First-principles data

crystal; space group; case; functional; remark; result
ordered Zr0.25Hf0.75C; Cmmm; -; r2SCAN; -; mean atomic volume 12.6 Å³/atom
Nb-Al compound NbAl3; P4/mmm; -; r2SCAN; -; mean atomic volume 16.5 Å³/atom
Y2Se2Te; Immm; -; LDA; -; mean atomic volume 29.8 Å³/atom
double perovskite Ba2ScTaO6; Fm-3m; -; r2SCAN; -; "lowest ω_opt(Γ) (< 0 if imaginary) 112.6 cm-1; mean electronic dielectric constant ε_∞ 4.552; isotropically averaged refractive index n(λ → ∞) 2.134; Δn (n_e − n_o) 0.000"
ordered Hf2.5Ti0.5In; C222; -; HSE06; -; ΔH_f -0.14 eV/atom
CaGa2SiN4; I-42m; -; PBEsol; -; mean atomic volume 11.6 Å³/atom
In7P2As2Sb3; I-4m2; -; r2SCAN; without LO-TO splitting; top zone-centre optical mode 293 cm-1
Re-Rh compound ReRh2; Immm; -; PBEsol+DMFT; -; "largest long-lived d-shell local moment in the paramagnetic state 0.074 Bohr magnetons; largest unscreened (instantaneous) d-shell local moment 1.281 Bohr magnetons; QP mass enhancement 1.099"
Cs2LiAlCl6; Fm-3m; +0.75% biaxial strain in the (111) plane; HSE06; -; "cell parameter a 10.19 Å; density 3.214 g/cm3; mean nearest-neighbour distance 2.641 Å; d_min(Al–first shell) 2.355 Å; maximum distance from Al to its first-shell neighbors 2.355 Å; relative change in the (111) interplanar spacing -0.330 %"
NaTl3Br4 (sodium thallium bromide); Cmmm; -; PBEsol; -; calculated smallest direct gap 1.775 eV
Zr2AuAs4 (zirconium gold arsenide); P-4m2; -; PET-OMat-S (machine-learned potential); -; lowest ω_opt(Γ) (< 0 if imaginary) 47.81 cm-1
KNaO (potassium sodium oxide); P4/nmm; -; SevenNet-l3i5+D3(BJ) (machine-learned potential); -; ΔH_f -1.27 eV/atom
La3C2; P-3m1; -; r²SCAN+SOC; -; calculated bandgap energy 0.00 eV
Ca-Pd-Ga compound Ca2Pd3Ga; R-3m; -; LDA; -; D(E) averaged from about 0.2 eV below to about 0.2 eV above E_F 0.390 states/eV per atom
Cu2CdSnS2Se2; C2; +1.5% biaxial strain in the (001) plane, other dimensions held; PET-OMAD-S (machine-learned potential); -; "strain-induced change in total energy 4.438 meV per atom; average in-plane stress (tensile positive) 2.036 GPa"
LaAu2ZnGe (lanthanum gold zinc germanide); I-4m2; -; HSE06; doubtful: it includes the strain energy of another functional's geometry; ΔH_f -0.60 eV/atom